Calculations on CeOsGe3 [I4mm] with r²SCAN yield an average Bader charge of Ce of 1.57 e, an average Bader charge of Os of -1.04 e and an average Bader charge of Ge of -0.18 e. With r²SCAN, we obtain for CaHgO₂ [R-3m] an average Bader charge of Ca of 1.60 e, an average Bader charge of Hg of 0.79 e and an average Bader charge of O of -1.20 e. Calculations on Y2Rh2In [C2/c] with r²SCAN yield an average Bader charge of Y of 1.64 e, an average Bader charge of Rh of -1.48 e and an average Bader charge of In of -0.31 e. With r²SCAN, we obtain for TiRh₅In₄ [P4/mmm] an average Bader charge of Ti of 1.54 e, an average Bader charge of Rh of -0.83 e and an average Bader charge of In of 0.65 e.